Calculated properties

K2LiCr3H12 (space group Pmna, #53) | DFT (r2SCAN) | theoretical density: 2.23 g/cc | cohesive energy per atom: 2.51 eV atom⁻¹
Fe3Co3Zn2 (space group Amm2, #38) | DFT (r2SCAN) | theoretical density: 8.37 g/cc | cohesive energy per atom: 3.97 eV atom⁻¹ | total density of states (TDOS) at E_F: 0.404 per eV per atom
CaPt3P2F2 (space group C2/m, #12) | DFT (r2SCAN) | theoretical density: 9.43 g/cc | E_hull (compound itself excluded from the hull): 125 meV/atom | cohesive energy per atom: 5.27 eV atom⁻¹
BaPdIn4 (space group Cmcm, #63) | DFT (r2SCAN) | theoretical density: 7.46 g/cc | E_hull (compound itself excluded from the hull): 28 meV/atom | cohesive energy per atom: 3.18 eV atom⁻¹ | total density of states (TDOS) at E_F: 0.36 per eV per atom